DFT results

TiTaW2 (P4/mmm); r2SCAN; electrical resistivity at 300 K 13.9 micro-ohm cm